Crystal; Symmetry; Case; Functional; Remark; Result
amorphous InGaZnO4 generated with a cooling rate of 270 K/ps; -; "Ga atom (bonded to 4 O; 3.34 Å from the defect) at interstitial H (charge -1; as H on metal; nearest metals Zn at 1.6 Å, In at 1.8 Å, Zn at 3.0 Å, Ga at 3.2 Å and In at 3.3 Å)"; r²SCAN; "such values missed their lab check; a learned potential made the glass; usually not the lowest form at this charge; includes a lasting rearrangement of the glass"; "C_Q(⁷¹Ga) 26.3 MHz; quadrupole asymmetry parameter η 0.76"
crystalline SiBr4; -; molecular crystal, space group P21/c, 4 formula units per primitive cell; rev-vdW-DF2; "this method missed its lab check on differences between like compounds; probably too high, as the crystal has no thermal expansion or disorder"; Δ_subS at 298 K and 1 bar 157 J/(mol K)
SiHOCH3 adsorbed on Si-terminated ZrSi2(021) (axes c < a < b); -; -; rev-vdW-DF2; -; "net atoms-in-molecules (AIM) charge of the adsorbate -0.21 e; work-function difference between the surface with and without the adsorbate, one adsorbate per 0.92 nm² -0.66 eV; upper end of the adsorbate's harmonic vibrational spectrum 3019 1/cm"
a-HfO2 (6.7 OH/nm²); -; reaction Mo(C6H6)2 → Mo(C6H6)* + C6H6, 1.19 nm² cell; rev-vdW-DF2//r2SCAN+rVV10; "not checked against measurements; a structure isn't fully relaxed; one patch of a glass that a learned potential made"; "reaction energy from the separated reactants to the adsorbed products 0.47 eV; reaction energy from the separated reactants to the separated products 0.92 eV"
CHCO adsorbate on Co(0001); -; -; rev-vdW-DF2; -; "shortest C-Co distance (adsorbate C, surface Co) 1.99 Å; shortest O-Co distance (adsorbate O, surface Co) 2.09 Å; d(C–H) in the adsorbate 1.10 Å; intra-adsorbate C–C bond length 1.40 Å; d(C–O) in the adsorbate 1.26 Å"
substitutional La at the Si site in an amorphous SiO2 stack between TiN(001) electrodes with 1.7 extra O/nm²; -; 2.9 Å from the electrode's outer plane at interface 1, at a site bonded to 1 N + 3 O, 8.6×10¹³ per cm²; LAK; "one site in one model; the defect moves or rebonds away from this site"; "change in the electrode's Bader electron count caused by the defect -0.74; Bader charge of the La atom 2.15 e"
anatase polymorph of TiO2 with 4 Sc and 4 Ta incorporated substitutionally at Ti sites for every 8 formula units; -; lowest arrangement found, stress-free, space group P2/c, the ideal anatase cell's axes a ≤ b; r2SCAN+rVV10; not checked against measurements; "unit-cell edge length a 3.925 Å; unit-cell dimension b 3.925 Å; c lattice parameter 10.184 Å; unit-cell volume per formula unit (V/Z) 39.21 Å^3; largest cell-angle deviation Δθ_max from 90° 0.6 degrees"
amorphous Ga-Zn oxide (Ga:Zn = 1:5); -; "O atom (bonded to 1 Ga and 2 Zn; 3.79 Å from the defect) at an O vacancy holding two H (charge 0; as two H on metals; the missing O was bonded to 4 Zn; nearest metals Zn at 1.7 Å, Zn at 1.8 Å, Zn at 2.8 Å, Zn at 2.9 Å and Zn at 3.7 Å)"; LAK on r2SCAN geometries; "such values missed their lab check; a learned potential made the glass"; ¹⁷O quadrupolar coupling constant C_Q 5.28 MHz
180° domain wall on (010) in polar orthorhombic (Pca21) Hf0.875Zr0.125O2; -; with the tetragonal pattern kept and the polar layers in register, one random arrangement of 216 sites; PBEsol on r2SCAN+rVV10 geometries; not checked against measurements; "domain wall energy 380 mJ/m²; mean barrier for the wall to move one step, held flat (with oxygen staying in its cation tetrahedron) 63 mJ/m²"
gaseous bis(1-dimethylamino-2-methyl-2-propoxo)tin (Sn(dmamp)2); -; "C atom (bonded to 3 H and N; one of 4 alike), isolated molecule"; r2SCAN+rVV10; -; "shortest C-H bond distance 1.08 Å; longest C–H bond length 1.10 Å; C-N bond distance 1.47 Å"
gas-phase dissociative electron attachment e⁻ + SiMe3(OEt) → SiMe3 + OEt⁻; -; -; ωB97M-V//ωB97X-D3(BJ); not checked against measurements; thermochemical onset at 0 K 3.51 eV
freestanding ZrO2 membrane with (110) faces and 12 cation layers, derived from the tetragonal P42/nmc polymorph; -; indexed on a 3.6 × 3.6 × 5.2 Å cell, bare; r2SCAN+rVV10; "not checked against measurements; it may have no barrier to the lower form; only metastable"; "d_1,2 (cation layers numbered from the surface, mean of both surfaces) 2.670 Å; d_2,3 (cation layers numbered from the surface, mean of both surfaces) 2.586 Å; d_3,4 (cation layers numbered from the surface, mean of both surfaces) 2.565 Å; d_4,5 (cation layers numbered from the surface, mean of both surfaces) 2.554 Å; d_5,6 (cation layers numbered from the surface, mean of both surfaces) 2.546 Å; d_6,7 (cation layers numbered from the surface, mean of both surfaces) 2.544 Å"
hexagonal tantalum nitride; P-6m2, #187; vacancy-mediated titanium diffusion, on Ta's site, paired with a vacancy of Ta; PBEsol on r2SCAN geometries; "the same calculation in r2SCAN missed its lab check; a lower path may be missing"; diffusion activation energy at constant vacancy concentration 3.56 eV
the gas-phase reaction SbCl3(NH3) → SbCl3 + NH3; -; -; a collision-limit estimate on r2SCAN-D4//PBE0-D3(BJ); not checked against measurements; "maximum possible log10 k∞ at 200 °C, k∞ in s⁻¹ 11.8; maximum possible log10 k∞ at 300 °C, k∞ in s⁻¹ 12.6"
gas-phase dissociative electron attachment e⁻ + YCl3(NHMe2) → YCl3⁻ + HNMe2; -; -; ωB97M-V//ωB97X-D3(BJ); not checked against measurements; thermochemical onset at 0 K 0.23 eV
alpha-alumina; R-3c, #167; fluorine–vacancy complex (F_O–V_O), charge +1, atom: F with 4 Al at 1.92 to 2.17 Å, part of the defect; HSE06 ΔSCF on r2SCAN geometries; such values missed their lab check, which had only other elements; ΔEB(F 1s) relative to F_O (q = +1) -0.25 eV
gaseous Cu(NH2)(acac); -; name: (acetylacetonato)(amido)copper; ωB97M-V//ωB97X-D3(BJ); "a ground state's spin is unsure; spin-contaminated"; cation relaxation energy (E_relaxed − E_neutral geometry) -0.27 eV
methylated amorphous SiO2 as a model for SiOCH, with 2.8 Si–CH3 nm⁻² and 1.4 OH nm⁻²; -; "reaction O-H* + Hf(NMe2)4 → O-Hf(NMe2)3* + HNMe2 (Hf(NMe2)4 = tetrakis(dimethylamido)hafnium) at a full inhibitor layer of bis(dimethylamino)dimethylsilane (bound by SiMe2(NMe2)2 + H* → SiC4H12N* + C2H7N; 0.7 per nm²), 1.45 nm² cell"; HSE06-D3(BJ)//r2SCAN+rVV10; "not checked against measurements; one patch of a glass that a learned potential made; the slab may have a lower form"; "reaction energy from the separated reactants to the adsorbed products -1.65 eV; reaction energy from the separated reactants to the separated products -0.98 eV"
the reaction CH3N* → CH3* + N* on Ru/Si-terminated CsCl-type RuSi(110); -; -; rev-vdW-DF2; this method missed its lab check; transition-state energy relative to the adsorbed reactant 1.87 eV
bare NiAl(110); -; "C atom (bonded to O and Ni, and to Ni of the surface; one of 2 alike) of intact adsorbed Ni(CO)4, coverage 1.08 per nm²"; PBEsol ΔSCF on r2SCAN+rVV10 geometries; "not checked against measurements; partly dissociated, with a bond stretched by over 18%; at best metastable, as a reacted form is lower"; XPS chemical shift of C 1s vs. C bonded to O and Ni in the free Ni(CO)4 molecule, corrected by adding the adsorbate-free surface's work function -3.02 eV
amorphous 5:1:6 indium-gallium-zinc oxide; -; "O atom (bonded to 2 In and 2 Zn; 3.15 Å from the defect) at interstitial H (charge -1; as H on metal; nearest metals Zn at 1.9 Å, In at 2.0 Å, In at 2.2 Å, Zn at 3.2 Å and Ga at 3.3 Å)"; LAK on r2SCAN geometries; "such values missed their lab check; a learned potential made the glass; usually not the lowest form at this charge"; ¹⁷O quadrupolar coupling constant C_Q -1.96 MHz
orthorhombic ZrAl; Cmcm, #63; 0.2 at.% excess Zr; RPBE + transition-state theory with r2SCAN vibrations; "the same calculation in r2SCAN missed its lab check on diffusion in compounds; a lower path may exist"; "Ea of Al net-transport diffusivity (not tracer) at 300 °C, ∥ c 1.91 eV; log10 D_Al (cm²/s) at 100 °C, ∥ c, net transport, not tracer -30.6; log10 D_Al (cm²/s) at 300 °C, ∥ c, net transport, not tracer -21.7; log10 D_Al (cm²/s) at 400 °C, ∥ c, net transport, not tracer -19.2"
cubic dysprosium oxide; Ia-3, #206; boron at an interstitial site (B_i); DD-RSH-CAM; "a lower state may be missing; this method missed its lab check on levels"; full width at half maximum of the emission band at room temperature for hole capture at charge +2 0.61 eV
CHNH2 adsorbed on Si-terminated hexagonal MoSi2(10-11); -; -; optB88-vdW//rev-vdW-DF2; the same calculation in rev-vdW-DF2 missed its lab check; formation energy w.r.t. CH4(g) + NH3(g) + H2(g) 0.86 eV